DFT results

compound & symmetry & case & method & remark & result & experimental value \\
\hline
Zr3TiN & R-3m & Se substituting for N, 1 in 7 & DFT (PBEsol) & - & density of states within about 0.4 eV of the Fermi energy 0.910 states/eV per atom & - \\
ZrCuGa & Pnma & (100) surface, 9.7 Å film & HISS & - & work function φ 4.71 eV & - \\
(100) Pd$_7$MgSb$_2$As$_2$ surface & No. 12 & 8.1 Å film & DFT (r2SCAN) & - & average nearest-neighbour interatomic distance 2.526 Å; extent of the slab's atomic coordinates along the surface normal 7.639 Å; separation of the closest pair of atoms 2.388 Å & - \\
Ta2Fe3Ga & P63/mmc & (10-10) surface, 4.2 Å film & hybrid DFT (HSE06) & - & net spin moment 1.47 Bohr magnetons per atom & - \\
AlIn$_3$N$_2$P$_2$ & No. 8 & - & DFT (PBEsol) & - & V/N 18.8 Å3/atom & - \\
Ca2AuZn4Si3 & P-4m2 & Hf substituting for Ca, 1 in 8 & HSEsol & - & density of states within about 0.4 eV of the Fermi energy 0.207 states/eV per atom & - \\
(101) In$_2$Co surface & No. 140 & 4.2 Å film & hybrid DFT (HSE06) & doubtful: it includes the strain energy of another functional's geometry & surface energy per unit area 0.91 J m⁻² & - \\
MgMoF6 & P-31c & V substituting for Mo, 1 in 6 & DFT (r2SCAN) & - & a-axis length 4.960 Å; unit-cell edge length c 9.400 Å; change in average atomic volume -1.230 % & - \\
La$_2$CaAs$_2$ & No. 127 & - & PET-OMat-S (machine-learned potential) & - & heat of formation -1.23 eV per atom & - \\
rock-salt MgSe & Fm-3m & - & DFT (r2SCAN) & doubtful & electron band mass 0.30 m_0 & - \\
BiInMg & No. 62 & neutral Bi-on-In antisite (Bi$_\text{In}$), 24-atom cell & DFT (r2SCAN) & - & average outward breathing displacement of the defect's nearest neighbours -0.003 Å; maximum atomic displacement in the host lattice 0.187 Å & - \\
CaRh2GaSi & P4/nmm & Cu substituting for Ga, 1 in 6 & HISS & - & density of states within about 0.4 eV of the Fermi energy 0.239 states/eV per atom & - \\
(110) Ga$_3$Mn$_2$ surface & No. 83 & 8.5 Å film & DFT (r2SCAN) & - & work function φ 4.14 eV & - \\
AgIn3 & Pm-3m & neutral In vacancy (10-fold site), 24-atom cell & DFT-LDA & doubtful & density of states within about 0.4 eV of the Fermi energy 0.389 states/eV per atom & - \\
ScHfZr2N4 & P2/m & neutral C interstitial, 32-atom cell & DFT (r2SCAN) & - & density of states within about 0.4 eV of the Fermi energy 0.248 states/eV per atom & - \\
(11-20) Pt$_2$CoRh surface & No. 166 & 4.0 Å film & DFT (r2SCAN) & - & net spin moment 1.22 Bohr magnetons per atom & - \\
pyrochlore gadolinium stannate & - & Si at the O position (Si$_\text{O}$) (next to 4 Gd), 1 in 28 & DFT (r2SCAN) & - & substitutional energy 13.21 eV & - \\
LiSnS2 & R-3m & (11-20) surface, 9.4 Å film & DFT (PBEsol) & - & work function φ 4.58 eV & - \\
Si$_7$C$_4$Ge$_3$ & No. 146 & - & r2SCAN+SOC & - & heat of formation 0.12 eV per atom & - \\
CaCdFe2Ge4O12 & C2 & - & hybrid DFT (HSE06) & - & net spin moment 0.40 Bohr magnetons per atom & - \\
AlRu$_3$IrTa$_3$ & No. 107 & - & PET-OMat-S (machine-learned potential) & - & G$_{VRH}$ 73.65 GPa; E$_{VRH}$ 199.7 GPa; max. Γ phonon freq. (computed cell) 340.5 1/cm; VRH Poisson's ratio 0.356; longitudinal wave velocity of the polycrystalline aggregate 4.801 km s⁻¹; v$_t$ (polycrystal) 2.271 km s⁻¹ & - \\
SiGe & No. 160 & neutral Ge-on-Si antisite (Ge$_\text{Si}$) (site 5 of 8), 48-atom cell & DFT (r2SCAN) & - & calculated largest energy gap near the Fermi level 0.661 eV; calculated E$_{LUMO}$ − E$_{HOMO}$ 0.661 eV & Si0.5Ge0.5 (alloy, amorphous): optical gap = 1.43 eV (film, hydrogenated a-Si,Ge:H, about 50 at.% Ge, magnetron sputtered, Tauc plot) \\
Pd$_3$HfSc$_2$Ge$_3$ & No. 38 & neutral Ge-on-Sc antisite (Ge$_\text{Sc}$), 36-atom cell & hybrid DFT (HSE06) & - & density of states within about 0.4 eV of the Fermi energy 0.370 states/eV per atom & - \\
8H-carborundum & - & Nb at the Si position (Nb$_\text{Si}$) (site 2 of 4), 4.17% Nb & PBEsol+DMFT & - & max. long-lived d moment (PM state) 0.345 μ_B; largest equal-time local magnetic moment of any d shell 1.640 μ_B & - \\